Simulation summary

Calculations on Ni2ScSbO6 in R3 with r²SCAN+U yield a per-atom electron population of the occupied Sb(5p) states of 1.0, an occupied Sb 5p band centre relative to the VBM of -5.07 eV, a per-atom electron population of the occupied O(2p) states of 5.1 and an occupied O 2p band centre relative to the VBM of -2.87 eV.
Calculations on Cs3Sn2(SO4)2Cl3 in C2/m with r2SCAN yield a per-atom electron population of the occupied Cs(5p) states of 6.0, an occupied Cs 5p band centre relative to the VBM of -6.93 eV, a per-atom electron population of the occupied Sn(5s) states of 1.8, an occupied Sn 5s band centre relative to the VBM of -4.09 eV, a per-atom electron population of the occupied Sn(5p) states of 1.1 and an occupied Sn 5p band centre relative to the VBM of -3.19 eV.